Computed values

Task: estimate the rev-vdW-DF2 result for Ir(MeCp)(cod) adsorbed on Ir(111) precovered with 5.6 CO per nm² (1.61 nm² cell, cod: 1,5-cyclooctadiene) (remark: this method missed its lab check on clean surfaces).
Answer: binding energy to the surface (negative if bound) -1.11 eV and ΔE_ads relative to the clean surface (positive = weaker adsorption) 0.18 eV

Q: What does r2SCAN with semicore states give for the 81 O atoms in amorphous In-Zn oxide (In:Zn = 1:3) (defect-free, quenched sample 7) (remark: such values missed their lab check; a learned potential made the glass)?
A: The absolute oxygen-17 quadrupolar coupling C_Q averaged over all oxygen atoms is 2.55 MHz, the magnitude of the ¹⁷O quadrupole coupling constant C_Q averaged over the 7 atoms with 3 metal nearest neighbors is 3.80 MHz and the magnitude of the ¹⁷O quadrupole coupling constant C_Q averaged over the 72 atoms with 4 metal nearest neighbors is 2.45 MHz.

Task: estimate the hybrid DFT (HSE06) result for the Bi–vacancy pair in c-Si (charge -1, spin 1, about C3v symmetry, nucleus: Si with 3 Si at 2.34 to 2.36 Å, with the most spin, mean of 3 alike).
Answer: integrated spin magnetization in the atom's Voronoi volume 0.355 electrons, s-orbital spin population in the atom's PAW sphere 0.038 electrons and p-orbital spin population in the atom's PAW sphere 0.116 electrons

Q: What does binary-encounter-Bethe (BEB) theory on G0W0 levels//ωB97X-D3(BJ) give for gaseous ZrCl3(NEtMe) (name: trichloro(ethylmethylamido)zirconium) (remark: not checked against measurements)?
A: The 10 eV total electron ionisation (EI) cross-section is 0.0627 Å², the 12 eV total electron ionisation (EI) cross-section is 0.467 Å², the 15 eV total electron ionisation (EI) cross-section is 3.54 Å², the 20 eV total electron ionisation (EI) cross-section is 9.56 Å², the 30 eV total electron ionisation (EI) cross-section is 17.8 Å² and the 50 eV total electron ionisation (EI) cross-section is 24.3 Å².

Task: estimate the optB88-vdW//rev-vdW-DF2 result for the reaction SiH2I2* → SiH2I* + I* on Si-terminated tetragonal MoSi2(112) precovered with 3.6 (Cp) per nm² (1.65 nm² cell) (remark: not checked against measurements; the layer rearranges into a higher form than its reference, and a lower one may exist; the search may have missed a lower arrangement of the layer).
Answer: reaction energy for separately adsorbed reactants and products 0.00 eV

Task: estimate the LDA on r2SCAN+rVV10 geometries result for a TaC(110)/FE-Hf0.5Zr0.5O2(001) (Pca2_1)/TaC(110) junction at zero bias (short circuit) (thickness: 8 cation planes, alloy: ordered, electrodes: TaC (B1) strained to the film, model: abrupt single-domain, P reference: cubic fluorite) (remark: the same calculation in HSE06 missed its lab check).
Answer: electron Schottky barrier height with polarization pointing away from the interface 1.76 eV, electron SBH at the interface on the head side of the polarization vector 0.63 eV, φ_Bp at the interface where P points from the electrode into the film 2.19 eV and hole Schottky barrier height with polarization pointing toward the interface 3.32 eV

Task: estimate the harmonic transition-state theory on RPBE//rev-vdW-DF2 result for SiHCl3* dissociation into SiHCl2* and Cl* on the Si-terminated (112) surface of tetragonal WSi2 with 6.4 preadsorbed Br atoms per nm² (1.24 nm² of surface per periodic cell) (remark: the layer has a lower arrangement that the search missed; the barrier may be too high, as the path starts above the reactants' lowest state; the surface itself rearranges; the layer rearranges into a higher form than its reference, and a lower one may exist).
Answer: log10 of the reactive sticking coefficient at 300 °C, neglecting site blocking by the layer -35.2

Q: What does hybrid DFT (HSE06) give for a Si atom (bonded to 3 Si at 2.31 to 2.33 Å and 1 Ge at 2.37 Å; 4.0 Å from the defect's centre; 6.0 Å into the Si0.75Ge0.25 from the Si0.75Ge0.25/SiO2 interface at the channel's upper face) at C on Si's site with added H (charge 0; spin moment 1 μB; 3.1 Å into the Si0.75Ge0.25 from the Si0.75Ge0.25/SiO2 interface at the channel's upper face) in a stack of HfO2 with an interfacial layer of SiO2 on Si0.75Ge0.25(001) strained to match silicon (remark: one small model of the interface; the alloy is an ordered stand-in)?
A: The IAO-derived net atomic charge q(Si) in the ground state is 0.02 e.

Q: What does r2SCAN+rVV10 give for ClF3 on the clean wurtzite ZnO(10-10) surface (molecularly adsorbed at 0.75 per nm²) (remark: at best metastable, as a reacted form is lower in r2SCAN+rVV10)?
A: The sum of the net atomic Bader charges over the adsorbate is -0.43 e and the vacuum level shift upon adsorption is 0.65 eV.

Task: estimate the hybrid DFT (HSE06) result for a Ga substitutional on Zr paired with a Cl substitutional on O in m-ZrO2 (charge -1, spin 1/2, on the O site with 3 Zr at a mean 2.09 Å, about C1 symmetry, nucleus: Zr with 7 O at 2.03 to 2.32 Å, 3.97 Å from the atom with the most spin) (remark: not checked against measurements; this charge is never the stable one).
Answer: C_Q(⁹¹Zr) -30.7 MHz and electric field gradient asymmetry parameter 0.35

Task: estimate the DFT (r2SCAN) result for H in an interstitial position paired with a Ca substitutional on Al in alpha-Al2O3 (ground-state structure at each charge state q) (remark: not checked against measurements).
Answer: relaxation volume for q = +1, E_F at the VBM 14.4 Å^3 and relaxation volume for q = +1, E_F at the CBM 22.4 Å^3

Task: estimate the r2SCAN+rVV10 result for the reaction GeH3(g) + H* → GeH4(g) (abstraction by a radical) at a surface Ge atom next to Ge on hydrogen-covered Si(001) with a (2×1) reconstruction (calculated in a cell of 2.36 square nanometers).
Answer: zero-point energy correction to the reaction energy (separated reactants to separated products) 0.06 eV

Task: estimate the G0W0@ωB97X-D3(BJ)//ωB97X-D3(BJ) result for gaseous NbF5(OH2) (name: aquapentafluoroniobium) (remark: not checked against measurements).
Answer: binding energy of the occupied level numbered 13 from the HOMO, degenerate sets counted once 36.5 eV

Q: What does r2SCAN molecular dynamics give for one impact of a neutral 25 eV Ar atom on fluorinated (-111) facet of m-HfO2 carrying 18.3 F per nm² (incident at 55° from the normal, on a line that passes 1.85 Å from F 1.2 Å above the top and 0.91 Å from F 0.9 Å above the top, slab at 0 K) (remark: not checked against measurements; one trajectory, not a mean)?
A: The broken-bond count in the slab among the atoms that remain, after relaxation is 4 and the newly formed bond count in the slab among the atoms that remain, after relaxation is 3.

Q: What does G0W0@ωB97X-D3(BJ)//ωB97X-D3(BJ) give for gaseous ReOCl2 (name: dichlorooxorhenium) (remark: not checked against measurements)?
A: The binding energy of the occupied level numbered 7 from the HOMO, degenerate sets counted once is 13.0 eV, the binding energy of the occupied level numbered 8 from the HOMO, degenerate sets counted once is 13.3 eV, the binding energy of the occupied level numbered 9 from the HOMO, degenerate sets counted once is 13.6 eV, the binding energy of the occupied level numbered 10 from the HOMO, degenerate sets counted once is 14.7 eV, the binding energy of the occupied level numbered 11 from the HOMO, degenerate sets counted once is 14.9 eV and the binding energy of the occupied level numbered 12 from the HOMO, degenerate sets counted once is 15.5 eV.

Q: What does DFT (LDA) give for a (110) rs-MgO/rs-ZnO SL (3 and 1 cation planes in turn, stress-free, space group Pmmm, pseudocubic axes a ≤ b, single domain at 0 K and fixed strain) (remark: not checked against measurements; r2SCAN+rVV10 misses the rise in permittivity seen in real (Be,Mg)O films)?
A: The lowest principal value of the static dielectric constant κ is 11.5, the intermediate principal value of the static permittivity tensor is 11.8 and the maximum static dielectric eigenvalue ε_max is 12.6.

Task: estimate the hybrid DFT (HSE06) result for a Hf vacancy paired with a Si-on-Hf antisite in zircon-type HfSiO4 (charge 0, spin 1, about C1 symmetry, nucleus: O with 1 Si at 1.70 Å and 1 Hf at 2.37 Å, with the most spin).
Answer: isotropic hyperfine parameter a for ¹⁷O -20.0 MHz, uniaxial hyperfine constant b of the oxygen-17 nucleus (A∥ = a + 2b) -65.3 MHz, ¹⁷O nuclear quadrupole coupling e²Qq/h -14.8 MHz, electric field gradient asymmetry parameter 0.36, integrated spin magnetization in the atom's Voronoi volume 0.888 electrons and s-orbital spin population in the atom's PAW sphere 0.011 electrons

Task: estimate the r2SCAN-D4//ωB97X-D3(BJ) result for the MoO2Cl + GeH3Cl abstraction channel of the gas-phase MoO2Cl2 + GeH3 reaction (remark: the same calculation in ωB97M-V missed its lab check on activation energies; the saddle lies below the separated products; part of the path wasn't followed, so the barrier may be higher).
Answer: transition-state enthalpy at 298 K (relative to the separated reactants, doublet path) -8.7 kJ/mol

Q: What does r2SCAN+rVV10 give for initially bare monoclinic WO3(001), after adsorbing 2.8 HBr per nm² (1.08 nm² cell) (remark: from a provisional projection)?
A: The mean ICOHP per Br-W bond, added Br with 1 W neighbors is -3.67 eV and the mean ICOBI per Br–W bond, added Br with 1 W neighbours is 0.69.

Task: estimate the r2SCAN ΔSCF on r2SCAN+rVV10 geometries result for a Zn atom (in C2H5Zn; bonded to C, and to 3 O of the surface) of the adsorbed product of the step O-H* + ZnEt2 → O-ZnEt* + C2H6 on GaN(0001) with 75% OH and 25% H2O on the top-layer Ga sites (areal coverage of 0.95 per square nanometer) (remark: its lab check passed, but had no case like this; the slab has an unscreened polarization field; the surface is metastable, as it has a lower form; the slab's own field lowers the top's lines by roughly 0.2 eV against the substrate's; its calibration, in a metal, may not carry over; the product may have lower forms).
Answer: Zn 2p3/2 core ionization energy (relative to the vacuum level of the surface with no adsorbate, calibrated using one experimental peak) 1025.95 eV

Q: What does r2SCAN+rVV10 give for the reaction Mn(CH3COO)* + Cl* + CH3COOH(g) → Mn(CH3COO)2* + HCl(g) at a top Mn atom (originally bonded to 5 Cl) on MnCl2(10-14) surface (simulation cell with a 1.58 nm² cross-section parallel to the surface) (remark: not checked against measurements)?
A: The reaction energy for uptake of the ligand is 0.14 eV.

Task: estimate the RPBE result for a Hf adatom on Ni(100) (remark: the same calculation in r2SCAN+rVV10 missed its lab check on barriers).
Answer: lowest hopping diffusion barrier 0.678 eV and exchange diffusion barrier with a surface atom 1.049 eV

Q: What does RPBE//rev-vdW-DF2 give for the reaction Ru(cymene)(chd)* + O* → Ru(cyclo[CH2CHCHCHCHCH])(cymene)* + OH* on Ru(0001) precovered with 7.5 O per nm² (1.59 nm² cell, chd: 1,3-cyclohexadiene, cymene: p-cymene) (remark: it binds differently on the clean surface; the clean surface's cell may differ in width)?
A: The transition-state destabilisation relative to the clean surface, both energies referenced to the gas (positive = less stable) is -0.33 eV.

Q: What does RPBE//rev-vdW-DF2 give for the dissociation of adsorbed Al(CH3)3 into adsorbed Al(CH3)2 and CH3 on the Al/Ni-terminated NiAl(110) surface bearing 3.2 PF3 per nm² (0.94 nm² of surface per periodic cell)?
A: The activation energy of the reverse reaction from the separately adsorbed products is 0.84 eV, the E_TS − E(gas-phase reactant) is 1.38 eV and the transition-state destabilisation relative to the clean surface, both energies referenced to the gas (positive = less stable) is 1.14 eV.